Relaxed structures from a DFT study of Sn on S's site in Zn4SeS3 (P-43m)

They can include metastable forms and reference structures, such as a clean host or a free molecule. Learned potentials proposed many of the starting structures, and made any amorphous part.

A periodic cell (S17Se6SnZn24, charge -2), relaxed in r2SCAN with forces of up to 0.15 eV/Å left:
48
Lattice="-5.4591 -5.4591 5.4591 -5.4591 5.4591 5.4591 -5.4591 0 -10.9182" pbc="T T T"
Zn -6.848 -1.38 -9.528
Zn -9.557 -1.454 -6.8
Zn -6.901 1.304 -6.828
S -8.138 -2.765 -5.509
Se -5.474 -0.109 -5.376
S -8.236 2.697 -5.424
Zn -9.466 -4.152 -4.097
Zn -6.922 -1.45 -4.006
Zn -9.538 1.396 -4.035
Sn -10.915 -2.744 -2.736
S -5.49 -2.724 -2.652
S -2.732 -0.025 -2.733
S -8.126 0.084 -2.706
S -10.914 2.747 -2.737
Zn -14.914 -1.446 -1.46
Zn -6.92 -4.076 -1.388
Zn -4.074 -1.384 -1.381
Zn -9.47 -1.345 -1.359
Zn -12.29 1.396 -1.439
Zn -6.812 1.455 -1.413
Zn -9.521 4.077 -1.404
Se -5.464 0.014 0.006
S -8.172 2.74 0.009
S -8.123 -2.715 0.081
Se -10.897 0.08 0.057
Zn -12.276 -1.455 1.332
Zn -9.506 -4.09 1.352
Zn -6.846 -1.374 1.449
Zn -3.999 1.382 1.381
Zn -9.547 1.473 1.437
Zn -6.841 4.077 1.382
S -10.869 -2.738 2.684
S -13.563 -0.109 2.72
S -2.808 -0.109 2.728
S -8.19 0.058 2.724
S -5.427 2.732 2.65
S -5.507 -2.736 2.767
Zn -9.53 -1.377 4.001
Zn -6.831 1.468 4.016
Zn -6.871 -4.091 4.095
S -8.252 -2.719 5.368
Se -10.914 0.011 5.441
Se -5.477 0.08 5.394
S -8.2 2.736 5.445
Se -5.437 5.359 5.368
Zn -6.909 -1.346 6.811
Zn -9.569 1.455 6.862
S -8.249 0.088 8.154

A periodic cell (S17Se6SnZn24, atomic moments summing to 1.2 μB), relaxed in r2SCAN:
48
Lattice="-5.4591 -5.4591 5.4591 -5.4591 5.4591 5.4591 -5.4591 0 -10.9182" pbc="T T T"
Zn -6.868 -1.391 -9.504
Zn -9.566 -1.461 -6.806
Zn -7.12 1.335 -6.813
S -8.078 -2.718 -5.515
Se -5.46 0.036 -5.517
Se -10.919 -5.424 -5.413
S -8.293 2.739 -5.416
Zn -9.252 -4.126 -4.12
Zn -6.799 -1.384 -4.076
Zn -9.565 1.379 -4.028
S -8.088 0.071 -2.769
Sn -10.917 -2.733 -2.737
S -2.728 -0.02 -2.735
S -10.917 2.744 -2.735
Zn -6.825 -4.071 -1.405
Zn -4.057 -1.401 -1.4
Zn -12.269 1.38 -1.443
Zn -6.814 1.457 -1.402
Zn -9.508 4.07 -1.424
Zn -9.241 -1.334 -1.346
Se -10.869 -0.033 -0.045
Se -5.474 -0.007 -0.011
S -8.185 2.74 -0.011
S -8.087 -2.754 0.059
Zn -12.267 -1.464 1.337
Zn -9.494 -4.079 1.377
Zn -9.519 1.406 1.38
Zn -4.092 1.385 1.397
Zn -6.858 4.056 1.393
Zn -6.834 -1.376 1.45
S -10.879 -2.742 2.685
S -13.53 -0.084 2.723
S -2.841 -0.082 2.726
S -8.189 0.027 2.727
S -10.903 2.726 2.722
S -5.47 2.724 2.728
S -5.495 -2.741 2.764
Zn -9.542 -1.378 4.005
Zn -6.882 -4.077 4.072
Zn -6.855 1.406 4.072
Zn -4.117 4.074 4.069
S -8.289 -2.758 5.392
Se -10.902 -0.006 5.462
Se -5.506 -0.038 5.497
S -8.191 2.74 5.46
Zn -7.137 -1.342 6.803
Zn -9.559 1.457 6.855
S -8.285 0.068 8.219

A periodic cell (S17Se6SnZn24, charge +2), relaxed in r2SCAN:
48
Lattice="-5.4591 -5.4591 5.4591 -5.4591 5.4591 5.4591 -5.4591 0 -10.9182" pbc="T T T"
Zn -6.919 -1.373 -9.448
Zn -9.613 -1.488 -6.758
Zn -7.369 1.343 -6.745
Se -5.407 0.238 -5.703
S -8.027 -2.677 -5.513
S -8.4 2.779 -5.352
Se -10.973 -5.261 -5.223
Se -11.006 -0.173 -5.236
Zn -6.688 -1.3 -4.188
Zn -9.117 -4.057 -4.082
Zn -9.622 1.373 -3.958
S -7.997 0.103 -2.853
S -2.737 -0.001 -2.728
S -10.946 2.768 -2.701
Sn -10.959 -2.644 -2.578
Zn -9.472 4.091 -1.471
Zn -4.052 -1.416 -1.419
Zn -8.921 -1.325 -1.381
Zn -12.276 1.367 -1.45
Zn -6.773 1.484 -1.406
Se -10.847 -0.229 -0.257
S -7.99 -2.786 0.046
Se -5.481 -0.017 -0.026
S -8.189 2.749 -0.049
Zn -12.256 -1.476 1.32
Zn -9.456 1.353 1.313
Zn -9.455 -4.039 1.381
Zn -6.883 4.045 1.419
Zn -6.807 -1.361 1.468
Zn -4.213 1.401 1.453
S -10.854 2.728 2.605
S -10.863 -2.725 2.668
S -13.468 -0.054 2.71
S -8.192 0.006 2.736
S -5.525 -2.74 2.804
S -2.938 -0.071 2.759
S -5.535 2.733 2.844
Zn -9.561 -1.372 4.014
Zn -12.168 1.389 4.018
Zn -6.923 -4.061 4.1
Zn -6.915 1.362 4.157
Zn -4.246 4.153 4.192
S -8.363 -2.787 5.444
Se -10.898 -0.024 5.492
S -8.209 2.748 5.509
Zn -7.409 -1.281 6.811
Zn -9.611 1.479 6.873
S -8.386 0.085 8.312

A periodic cell (S17Se6SnZn24, charge +2, atomic moments summing to 1.2 μB), relaxed in r2SCAN:
48
Lattice="-5.4591 -5.4591 5.4591 -5.4591 5.4591 5.4591 -5.4591 0 -10.9182" pbc="T T T"
Zn -7.151 1.195 -6.593
S -8.112 -2.679 -5.497
Se -5.414 0.014 -5.457
S -8.305 2.762 -5.399
Se -10.978 -5.345 -5.339
Zn -9.132 -4.271 -4.278
Zn -6.773 -1.407 -4.051
Zn -9.6 1.405 -4
S -8.112 0.048 -2.783
Sn -11.033 -2.677 -2.692
S -2.736 -0.006 -2.706
S -10.942 2.763 -2.717
Zn -12.305 1.407 -1.461
Zn -4.066 -1.404 -1.39
Zn -6.803 1.451 -1.385
Zn -9.516 4.041 -1.4
Zn -9.052 -1.162 -1.137
Se -10.935 -0.106 -0.116
Se -5.469 -0.001 -0.001
S -8.195 2.72 -0.013
S -8.086 -2.78 0.063
Zn -9.497 -4.059 1.442
Zn -12.292 -1.473 1.393
Zn -1.453 -1.39 1.449
Zn -9.508 1.376 1.362
Zn -4.142 1.432 1.424
Zn -6.893 4.069 1.402
Zn -6.818 -1.357 1.459
S -10.896 -2.726 2.712
S -8.201 0.017 2.722
S -2.825 -0.008 2.75
S -10.89 2.697 2.706
S -5.489 -2.729 2.763
S -13.565 -0.048 2.759
S -5.498 2.773 2.759
Zn -9.558 -1.357 4.02
Zn -6.908 -4.029 4.052
Zn -4.134 -1.424 4.083
Zn -12.24 1.387 4.064
Zn -6.902 1.445 4.051
Zn -4.156 4.106 4.098
S -8.288 -2.74 5.425
Se -10.917 -0.016 5.481
Se -5.491 0.03 5.46
S -8.2 2.75 5.484
Zn -7.185 -1.167 6.636
Zn -9.582 1.456 6.845
S -8.292 0.057 8.229

A periodic cell (S17Se6SnZn24, charge +4), relaxed in r2SCAN:
48
Lattice="-5.4591 -5.4591 5.4591 -5.4591 5.4591 5.4591 -5.4591 0 -10.9182" pbc="T T T"
Zn -7.322 1.035 -6.603
Se -5.458 0.03 -5.569
S -8.143 -2.751 -5.519
S -8.288 2.722 -5.473
Zn -9.223 -4.394 -4.418
Zn -6.776 -1.438 -4.149
Zn -9.636 1.414 -4.068
Zn -4.077 1.35 -4.09
S -8.258 -0.126 -2.791
S -2.803 -0.026 -2.762
S -10.973 2.725 -2.77
Sn -10.039 -1.99 -1.999
Zn -4.066 -1.484 -1.465
Zn -12.311 1.377 -1.498
Zn -9.566 4.034 -1.506
Zn -6.701 1.662 -1.39
Zn -8.101 -0.388 -0.441
Se -10.842 -0.129 -0.166
S -8.241 -2.746 -0.142
Se -5.551 -0.058 -0.06
S -8.241 2.717 -0.062
Se -0.106 -0.018 0.019
Zn -12.327 -1.456 1.322
Zn -9.503 1.401 1.399
Zn -4.175 1.418 1.44
Zn -6.917 4.063 1.391
Zn -6.736 -1.416 1.632
S -10.884 -2.706 2.607
S -10.924 2.684 2.648
S -13.612 -0.056 2.682
S -2.883 -0.085 2.669
S -8.218 -0.032 2.711
S -5.569 2.704 2.717
S -5.491 -2.866 2.765
Zn -6.955 -4.123 4.049
Zn -4.139 -1.513 4.045
Zn -9.592 -1.392 4.031
Zn -12.26 1.351 3.979
Zn -4.21 4.027 4.032
Zn -6.902 1.39 4.082
S -8.331 -2.816 5.403
Se -10.974 -0.031 5.444
Se -5.491 -0.083 5.468
S -8.255 2.689 5.451
Zn -7.314 -1.154 6.516
Zn -9.564 1.353 6.826
Zn -6.941 4.006 6.845
S -8.266 -0.041 8.225

A periodic cell (S17Se6SnZn24, charge -1, atomic moments summing to 0.6 μB), relaxed in r2SCAN:
48
Lattice="-5.4591 -5.4591 5.4591 -5.4591 5.4591 5.4591 -5.4591 0 -10.9182" pbc="T T T"
Zn -6.851 -1.36 -9.498
Zn -9.525 -1.416 -6.826
Zn -6.999 1.411 -6.71
S -8.059 -2.715 -5.554
Se -5.46 -0.028 -5.433
S -8.309 2.744 -5.368
Zn -9.339 -4.027 -4.16
Zn -6.841 -1.417 -4.029
Zn -9.566 1.361 -4.005
Sn -10.943 -2.723 -2.734
S -5.452 -2.736 -2.696
S -8.147 0.014 -2.712
S -2.721 -0.037 -2.734
S -10.917 2.745 -2.733
Zn -12.27 1.356 -1.461
Zn -6.852 -4.081 -1.394
Zn -4.057 -1.4 -1.385
Zn -6.838 1.428 -1.418
Zn -9.518 4.087 -1.426
Zn -9.33 -1.458 -1.29
Se -16.351 -0.004 -0.008
Se -10.875 -0.003 -0.008
Se -5.464 0.005 -0.001
S -8.181 2.744 -0.023
S -8.066 -2.766 0.118
Zn -9.502 -4.091 1.393
Zn -12.302 -1.419 1.354
Zn -9.53 1.433 1.386
Zn -4.04 1.392 1.395
Zn -6.85 4.063 1.37
Zn -6.811 -1.368 1.471
S -10.911 -2.743 2.675
S -13.586 -0.031 2.714
S -8.186 0.048 2.721
S -2.772 -0.023 2.75
S -5.449 2.738 2.686
S -5.462 -2.737 2.773
Zn -9.559 -1.374 3.969
Zn -6.844 1.457 4.045
Zn -6.861 -4.091 4.068
S -8.299 -2.759 5.326
Se -5.49 0.027 5.427
Se -10.89 0.002 5.454
S -8.182 2.751 5.472
Zn -7.01 -1.417 6.696
Zn -9.527 1.44 6.874
S -8.224 0.02 8.155
Zn -9.525 -1.399 9.492

A periodic cell (S17Se6SnZn24, charge +1, atomic moments summing to 0.6 μB), relaxed in r2SCAN:
48
Lattice="-5.4591 -5.4591 5.4591 -5.4591 5.4591 5.4591 -5.4591 0 -10.9182" pbc="T T T"
Zn -6.88 -1.396 -9.483
Zn -9.565 -1.476 -6.794
Zn -7.269 1.407 -6.845
Se -5.435 0.186 -5.676
S -8.025 -2.699 -5.546
Se -10.949 -5.395 -5.378
S -8.335 2.762 -5.386
Se -10.973 -0.181 -5.271
Zn -9.193 -4.126 -4.197
Zn -6.748 -1.31 -4.155
Zn -9.567 1.356 -3.994
S -8.055 0.062 -2.787
Sn -10.821 -2.739 -2.724
S -2.736 -0.02 -2.746
S -10.906 2.748 -2.737
Zn -12.231 1.361 -1.453
Zn -9.475 4.09 -1.466
Zn -4.041 -1.411 -1.4
Zn -6.806 1.463 -1.408
Zn -9.162 -1.307 -1.3
Se -10.834 -0.041 -0.054
Se -5.487 -0.027 -0.028
S -8.184 2.756 -0.036
S -8.04 -2.761 0.052
Zn -12.247 -1.454 1.333
Zn -9.468 -4.057 1.362
Zn -9.482 1.418 1.377
Zn -4.167 1.373 1.404
Zn -6.862 4.039 1.405
Zn -6.816 -1.379 1.464
S -10.876 -2.748 2.671
S -2.88 -0.072 2.721
S -13.503 -0.049 2.696
S -8.181 0.01 2.74
S -10.883 2.771 2.664
S -5.489 -2.748 2.779
S -5.508 2.687 2.788
Zn -9.564 -1.376 3.996
Zn -12.229 1.41 4.021
Zn -6.896 -4.083 4.06
Zn -6.877 1.334 4.15
Zn -4.184 4.077 4.105
S -8.339 -2.8 5.391
Se -10.906 -0.014 5.469
S -8.188 2.725 5.49
Zn -7.313 -1.399 6.833
Zn -9.569 1.441 6.866
S -8.309 0.05 8.27

A periodic cell (S17Se6SnZn24, charge +1, atomic moments summing to 1.8 μB), relaxed in r2SCAN:
48
Lattice="-5.4591 -5.4591 5.4591 -5.4591 5.4591 5.4591 -5.4591 0 -10.9182" pbc="T T T"
Zn -7.073 1.197 -6.681
S -8.138 -2.719 -5.491
Se -5.423 -0.025 -5.447
S -8.237 2.736 -5.437
Zn -9.301 -4.261 -4.244
Zn -6.826 -1.422 -4.041
Zn -9.544 1.401 -4.027
S -8.124 0.044 -2.756
Sn -10.918 -2.725 -2.735
S -2.728 -0.014 -2.734
S -10.915 2.74 -2.735
Zn -6.829 -4.06 -1.406
Zn -4.052 -1.394 -1.396
Zn -12.289 1.404 -1.441
Zn -6.813 1.435 -1.394
Zn -9.502 4.04 -1.414
Zn -9.284 -1.214 -1.222
S -8.126 -2.744 0.037
Se -10.921 0.024 0.014
Se -5.458 -0.005 -0.005
S -8.179 2.727 -0.011
Zn -9.491 -4.062 1.404
Zn -12.276 -1.452 1.381
Zn -6.833 -1.375 1.434
Zn -9.499 1.427 1.409
Zn -4.087 1.398 1.399
Zn -6.865 4.065 1.385
S -10.888 -2.74 2.705
S -5.485 -2.74 2.746
S -13.582 -0.055 2.734
S -2.792 -0.053 2.717
S -8.188 0.013 2.725
S -10.905 2.728 2.74
S -5.473 2.727 2.709
Zn -6.883 -4.063 4.047
Zn -9.543 -1.376 4.019
Zn -6.877 1.428 4.043
Zn -4.089 4.036 4.029
Zn -4.1 -1.448 4.069
S -8.248 -2.745 5.414
Se -5.453 0.025 5.436
Se -5.489 5.432 5.436
Se -10.917 -0.005 5.455
S -8.194 2.731 5.461
Zn -7.093 -1.213 6.671
Zn -9.562 1.438 6.843
Zn -6.872 4.042 6.867
S -8.25 0.047 8.202

A periodic cell (S17Se6SnZn24, charge +3, atomic moments summing to 0.5 μB), relaxed in r2SCAN with forces of up to 0.14 eV/Å left:
48
Lattice="-5.4591 -5.4591 5.4591 -5.4591 5.4591 5.4591 -5.4591 0 -10.9182" pbc="T T T"
Zn -7.265 1.119 -6.646
S -8.084 -2.747 -5.601
Se -5.441 0.026 -5.594
S -8.272 2.731 -5.454
Se -10.938 -5.397 -5.377
Zn -9.222 -4.165 -4.211
Zn -6.798 -1.436 -4.174
Zn -4.079 1.328 -4.07
Zn -9.625 1.391 -4.083
S -5.486 -2.717 -2.765
S -8.295 -0.164 -2.832
S -10.937 2.737 -2.794
S -2.776 -0.026 -2.736
Sn -10.072 -2.361 -2.225
Zn -12.235 1.356 -1.507
Zn -9.505 4.031 -1.516
Zn -4.084 -1.436 -1.423
Zn -6.828 1.553 -1.448
Zn -8.389 -0.487 -0.514
S -8.28 -2.804 -0.171
Se -10.81 -0.052 -0.092
Se -5.615 -0.056 -0.054
S -8.233 2.722 -0.04
Zn -12.248 -1.459 1.298
Zn -1.441 -1.409 1.364
Zn -9.568 1.444 1.422
Zn -4.212 1.4 1.411
Zn -6.901 4.051 1.401
Zn -6.826 -1.399 1.585
S -10.906 -2.765 2.642
S -5.526 -2.817 2.746
S -13.535 -0.103 2.664
S -8.261 -0.017 2.739
S -2.856 -0.046 2.655
S -5.538 2.722 2.75
Zn -4.105 -1.498 4.013
Zn -9.608 -1.427 4.047
Zn -12.247 1.325 3.98
Zn -6.914 -4.128 4.084
Zn -6.9 1.386 4.081
Zn -4.185 4.068 4.085
S -8.318 -2.817 5.424
Se -5.491 -0.104 5.456
Se -10.946 -0.028 5.47
S -8.238 2.715 5.455
Zn -7.298 -1.163 6.558
Zn -9.561 1.397 6.846
S -8.262 -0.014 8.228

A periodic cell (S17Se6SnZn24, charge +3, atomic moments summing to 0.6 μB), relaxed in r2SCAN:
48
Lattice="-5.4591 -5.4591 5.4591 -5.4591 5.4591 5.4591 -5.4591 0 -10.9182" pbc="T T T"
Zn -7.208 1.279 -6.634
Se -5.479 0.084 -5.508
S -8.186 -2.675 -5.448
S -8.391 2.759 -5.329
Zn -9.202 -4.357 -4.349
Zn -6.781 -1.373 -4.072
Zn -9.648 1.387 -3.929
S -8.092 0.096 -2.785
S -13.624 -0.111 -2.651
S -2.764 -0.004 -2.749
S -10.978 2.777 -2.696
Sn -11.491 -1.867 -2.198
Zn -6.799 -4.034 -1.395
Zn -4.07 -1.388 -1.399
Zn -12.324 1.499 -1.393
Zn -6.8 1.48 -1.38
Zn -9.567 4.078 -1.386
Zn -8.971 -1.038 -1.094
S -8.133 -2.756 0.047
Se -10.996 -0.101 -0.037
Se -5.485 -0.006 -0.015
Se -0.094 0.065 0.046
S -8.222 2.741 -0.036
Zn -9.537 -4.057 1.414
Zn -6.807 -1.386 1.442
Zn -1.456 -1.379 1.436
Zn -4.155 1.403 1.413
Zn -9.436 1.468 1.446
Zn -6.914 4.085 1.371
Zn -12.414 -1.467 1.498
S -10.925 -2.717 2.688
S -8.193 -0.002 2.716
S -2.814 0.013 2.729
S -10.909 2.725 2.7
S -5.523 2.758 2.699
S -5.464 -2.755 2.754
S -13.644 0.018 2.79
Zn -6.907 -4.062 4.001
Zn -9.59 -1.374 3.974
Zn -4.099 -1.428 4.031
Zn -6.888 1.45 4.023
Zn -4.252 4.027 4.122
S -8.311 -2.784 5.374
Se -5.454 0.03 5.426
Se -10.915 -0.013 5.459
S -8.187 2.745 5.466
Zn -7.366 -0.995 6.263
Zn -9.604 1.492 6.774

A periodic cell (S17Se6SnZn24, charge +2), relaxed in r2SCAN:
48
Lattice="-5.4591 -5.4591 5.4591 -5.4591 5.4591 5.4591 -5.4591 0 -10.9182" pbc="T T T"
Zn -6.922 -1.377 -9.44
Zn -7.326 1.351 -6.791
Se -5.404 0.208 -5.719
S -7.969 -2.667 -5.582
S -8.35 2.78 -5.38
Se -11 -0.19 -5.258
Se -10.967 -5.203 -5.168
Zn -6.679 -1.308 -4.187
Zn -8.914 -4.087 -4.124
Zn -9.586 1.358 -4.005
Sn -10.923 -2.943 -2.91
S -8.029 0.057 -2.853
S -10.895 2.77 -2.753
S -2.726 -0.011 -2.723
Zn -12.2 1.37 -1.488
Zn -9.445 4.072 -1.471
Zn -4.045 -1.408 -1.398
Zn -6.795 1.451 -1.412
Zn -9.034 -1.262 -1.318
Se -10.829 -0.138 -0.161
S -8.036 -2.785 0.005
Se -5.487 -0.021 -0.013
S -8.17 2.741 -0.038
Zn -12.2 -1.514 1.317
Zn -9.473 1.366 1.33
Zn -9.446 -4.067 1.363
Zn -6.867 4.04 1.423
Zn -6.829 -1.387 1.451
Zn -4.214 1.403 1.455
S -10.848 2.75 2.631
S -10.847 -2.774 2.675
S -13.402 -0.104 2.719
S -8.187 0.001 2.731
S -5.529 -2.76 2.787
S -2.945 -0.084 2.755
S -5.517 2.745 2.865
Zn -9.572 -1.37 3.999
Zn -12.161 1.402 4.024
Zn -6.934 -4.055 4.097
Zn -4.156 -1.509 4.14
Zn -6.906 1.346 4.149
Zn -4.208 4.163 4.197
S -8.375 -2.784 5.433
Se -10.894 -0.021 5.493
S -8.191 2.743 5.511
Zn -7.392 -1.3 6.813
Zn -9.585 1.464 6.874
S -8.344 0.085 8.318

A periodic cell (S17Se6SnZn24, charge +2), relaxed in r2SCAN:
48
Lattice="-5.4591 -5.4591 5.4591 -5.4591 5.4591 5.4591 -5.4591 0 -10.9182" pbc="T T T"
Zn -6.914 -1.399 -9.437
Zn -7.439 1.357 -6.786
Se -5.399 0.24 -5.754
S -8 -2.687 -5.547
Se -10.996 -0.16 -5.28
S -8.378 2.782 -5.334
Se -10.961 -5.245 -5.174
Zn -6.689 -1.319 -4.195
Zn -8.98 -4.105 -4.099
Zn -9.612 1.352 -3.974
S -8.018 0.056 -2.858
Sn -10.917 -3.027 -2.655
S -2.716 -0.025 -2.729
S -10.915 2.754 -2.709
Zn -12.223 1.345 -1.451
Zn -9.436 4.065 -1.467
Zn -4.036 -1.424 -1.41
Zn -6.781 1.443 -1.413
Zn -8.999 -1.305 -1.348
Se -10.816 -0.184 -0.181
S -8.001 -2.797 0.017
Se -5.475 -0.034 -0.022
S -8.164 2.727 -0.042
Zn -12.192 -1.522 1.327
Zn -9.458 1.338 1.319
Zn -9.43 -4.075 1.361
Zn -6.854 4.036 1.41
Zn -6.805 -1.391 1.46
Zn -4.205 1.388 1.451
S -10.838 2.739 2.607
S -10.829 -2.78 2.678
S -13.397 -0.11 2.718
S -8.174 -0.01 2.733
S -5.518 -2.782 2.791
S -2.955 -0.116 2.755
S -5.512 2.738 2.849
Zn -9.536 -1.395 4.013
Zn -12.143 1.389 4.017
Zn -6.92 -4.077 4.105
Zn -6.891 1.348 4.144
Zn -4.169 -1.522 4.151
Zn -4.217 4.145 4.203
S -8.338 -2.799 5.459
Se -10.871 -0.033 5.485
S -8.189 2.733 5.507
Zn -7.336 -1.29 6.802
Zn -9.566 1.444 6.881
S -8.334 0.052 8.324

A periodic cell (S17Se6SnZn24, charge +2), relaxed in r2SCAN:
48
Lattice="-5.4591 -5.4591 5.4591 -5.4591 5.4591 5.4591 -5.4591 0 -10.9182" pbc="T T T"
Zn -6.921 -1.386 -9.453
Zn -7.437 1.37 -6.803
Se -5.409 0.251 -5.756
S -8.013 -2.679 -5.551
S -8.387 2.786 -5.351
Se -11.001 -0.149 -5.296
Se -10.966 -5.244 -5.203
Zn -6.705 -1.301 -4.201
Zn -9.016 -4.099 -4.117
Zn -9.621 1.367 -3.985
S -8.033 0.068 -2.861
S -2.726 -0.014 -2.742
S -10.927 2.767 -2.721
Sn -10.906 -2.967 -2.641
Zn -12.239 1.362 -1.465
Zn -9.452 4.081 -1.475
Zn -4.046 -1.414 -1.423
Zn -6.795 1.455 -1.425
Zn -8.997 -1.275 -1.322
Se -10.836 -0.172 -0.186
S -8.178 2.74 -0.054
S -8.007 -2.789 0.012
Se -5.485 -0.022 -0.037
Zn -12.213 -1.513 1.323
Zn -9.469 1.354 1.313
Zn -9.443 -4.062 1.356
Zn -4.21 1.4 1.432
Zn -6.864 4.043 1.4
Zn -6.808 -1.376 1.453
S -10.852 2.751 2.596
S -10.842 -2.768 2.672
S -13.419 -0.092 2.709
S -2.963 -0.102 2.736
S -8.186 0 2.721
S -5.522 -2.772 2.776
S -5.518 2.746 2.832
Zn -9.544 -1.386 4.004
Zn -12.154 1.398 4.004
Zn -6.922 -4.069 4.086
Zn -4.171 -1.511 4.136
Zn -6.898 1.359 4.127
Zn -4.222 4.154 4.184
S -8.339 -2.79 5.443
Se -10.884 -0.025 5.473
S -8.194 2.744 5.49
Zn -7.34 -1.28 6.787
Zn -9.573 1.455 6.861
S -8.34 0.064 8.304

A periodic cell (S35Se12SnZn48, charge -2), relaxed in r2SCAN:
96
Lattice="5.4591 10.9182 5.4591 5.4591 5.4591 -10.9182 -5.4591 10.9182 -5.4591" pbc="T T T"
S 0.01 13.656 -13.643
Zn 1.401 15.015 -12.317
Zn 4.016 17.771 -12.324
Se 0.01 10.919 -10.931
S 2.72 13.645 -10.933
Se 5.447 16.363 -10.923
Se 5.466 21.846 -10.905
Se -0.019 16.299 -10.848
S 2.798 19.107 -10.841
Zn 4.005 9.56 -9.557
Zn 1.397 17.762 -9.556
Zn 1.386 12.351 -9.53
Zn -1.41 14.94 -9.476
Zn 4.053 14.948 -9.528
Zn 6.845 17.737 -9.514
Zn 4.084 20.432 -9.479
Sn 5.465 8.165 -8.18
S 2.662 10.984 -8.197
S 0.002 13.629 -8.188
S 5.454 13.624 -8.194
S 2.73 16.352 -8.192
S 0 19.096 -8.2
S 5.462 19.081 -8.183
S 8.174 21.833 -8.194
S 2.74 21.858 -8.172
Zn 1.451 9.498 -6.865
Zn -1.366 12.284 -6.893
Zn 4.061 12.271 -6.857
Zn 6.853 14.944 -6.86
Zn 1.393 14.955 -6.874
Zn 4.068 17.734 -6.867
Zn 1.397 20.429 -6.884
Zn 6.847 20.416 -6.879
Zn 3.99 6.804 -6.792
Zn 6.928 9.567 -6.808
Zn 9.521 17.741 -6.834
Zn 4.071 23.256 -6.845
Se 0.01 10.89 -5.48
S -2.658 13.622 -5.546
S 2.713 13.632 -5.458
Se -0.004 16.356 -5.481
S 2.742 19.093 -5.485
S 8.139 19.088 -5.529
Se -0.013 5.44 -5.426
S 2.647 8.165 -5.366
Se 5.466 10.972 -5.383
S 8.201 13.646 -5.446
Se 5.463 16.354 -5.448
S 2.714 24.543 -5.435
Zn -1.368 9.481 -4.085
Zn 4.049 9.507 -4.084
Zn -3.994 12.252 -4.116
Zn 1.374 12.297 -4.062
Zn -1.437 14.965 -4.068
Zn 4.043 14.953 -4.07
Zn 9.531 15.01 -4.05
Zn 1.409 17.744 -4.104
Zn 6.917 17.753 -4.053
Zn 4.09 20.407 -4.086
Zn 1.377 6.832 -3.994
Zn 6.842 12.359 -4.02
S 0.039 19.091 -2.787
S 2.758 21.805 -2.759
S 2.716 5.428 -2.713
S -0.01 8.182 -2.725
S -2.656 10.828 -2.745
S 2.705 10.905 -2.722
S -0.017 13.641 -2.731
S 5.403 13.64 -2.685
S 8.117 16.276 -2.701
S 2.726 16.364 -2.736
S -2.649 16.451 -2.73
S 5.481 19.084 -2.738
Zn 1.431 20.389 -1.45
Zn 1.378 4.028 -1.367
Zn 4.053 6.843 -1.421
Zn -1.414 6.879 -1.423
Zn 1.382 9.501 -1.401
Zn 4.018 12.291 -1.385
Zn 6.815 14.933 -1.366
Zn 1.377 14.971 -1.404
Zn 4.084 17.747 -1.413
Zn -1.357 17.817 -1.409
Se -0.018 5.506 -0.067
Se 0.031 21.745 -0.079
S 2.725 8.173 -0.017
Se 5.454 10.903 -0.005
S 2.702 13.636 0.012
S 2.75 19.078 -0.024
Zn 1.392 6.811 1.392
Zn 4.049 9.491 1.383
Zn 6.855 12.29 1.414
Zn 4.038 14.956 1.414
Zn 1.41 17.789 1.403
S 2.726 10.883 2.72
S 5.447 13.619 2.73

A periodic cell (S35Se12SnZn48, atomic moments summing to 1.3 μB), relaxed in r2SCAN:
96
Lattice="5.4591 10.9182 5.4591 5.4591 5.4591 -10.9182 -5.4591 10.9182 -5.4591" pbc="T T T"
S 2.726 10.918 -13.634
S -0.008 13.659 -13.646
Zn 4.054 12.305 -12.291
Zn 1.384 14.994 -12.323
Zn 1.67 20.497 -12.26
Se -0.043 16.408 -10.951
Se 5.434 10.889 -10.884
S 2.714 13.658 -10.928
S 2.828 19.087 -10.846
Zn 3.796 9.561 -9.582
Zn 1.354 12.367 -9.541
Zn -1.413 14.995 -9.528
Zn 4.062 14.965 -9.533
Zn 1.391 17.777 -9.538
Zn 6.871 17.766 -9.5
Zn 4.103 20.454 -9.482
Zn 6.873 23.25 -9.498
Sn 5.463 8.197 -8.188
S -2.717 10.93 -8.197
S 2.634 10.988 -8.184
S 5.459 13.634 -8.199
S -0.005 13.691 -8.21
S 2.728 16.374 -8.22
S 5.46 19.094 -8.188
S 2.725 21.843 -8.194
Zn 1.362 9.526 -6.865
Zn -1.352 12.316 -6.911
Zn 4.071 12.296 -6.868
Zn 1.416 14.982 -6.876
Zn 6.847 14.97 -6.872
Zn 4.041 17.771 -6.879
Zn 1.393 20.435 -6.872
Zn 6.807 20.457 -6.89
Zn 4.036 23.255 -6.866
Zn 3.785 6.788 -6.804
Zn 9.53 17.771 -6.836
S -2.728 8.191 -5.456
Se 5.491 10.89 -5.488
S 2.729 13.631 -5.476
S -2.633 13.678 -5.526
S 8.192 13.661 -5.461
Se 0.035 16.393 -5.475
Se 5.421 16.355 -5.479
S 2.732 19.11 -5.473
S 8.086 19.08 -5.534
Se 5.434 21.856 -5.467
S 2.626 8.203 -5.395
Se -5.42 10.945 -5.42
Se -0.009 10.925 -5.447
Zn -1.352 9.463 -4.06
Zn 4.065 9.51 -4.082
Zn -3.783 12.25 -4.119
Zn 1.414 12.313 -4.053
Zn 6.852 12.319 -4.066
Zn -1.347 14.995 -4.066
Zn 4.035 14.962 -4.07
Zn 9.519 14.992 -4.059
Zn 1.416 17.786 -4.057
Zn 6.809 17.761 -4.08
Zn 4.049 20.434 -4.073
Zn 1.357 6.816 -4.02
S 8.075 16.3 -2.754
S 2.718 5.451 -2.718
S 0.002 8.153 -2.698
S 5.459 8.19 -2.743
S -2.629 10.851 -2.694
S 2.733 10.898 -2.737
S 0.02 13.649 -2.724
S 5.415 13.614 -2.741
S 2.728 16.374 -2.731
S -2.616 16.46 -2.74
S 0.045 19.146 -2.735
S 5.44 19.1 -2.736
Zn 1.382 4.053 -1.384
Zn 4.069 6.853 -1.415
Zn 1.414 9.494 -1.406
Zn -1.349 12.31 -1.376
Zn 4.035 12.296 -1.393
Zn 6.79 14.919 -1.39
Zn 1.404 14.987 -1.388
Zn -1.331 17.845 -1.385
Zn 4.042 17.771 -1.403
Zn 1.417 20.468 -1.389
S 2.743 8.173 -0.004
Se 0.038 10.894 0.012
Se 5.458 10.917 -0.004
S 2.718 13.64 0.007
S 8.171 13.653 0.005
Se 0.021 16.398 0.014
Se 5.432 16.362 0.005
Zn 1.406 6.845 1.4
Zn 4.06 9.514 1.393
Zn 6.854 12.318 1.409
Zn 4.037 14.964 1.411
S 2.746 10.909 2.744
S 5.45 13.645 2.737
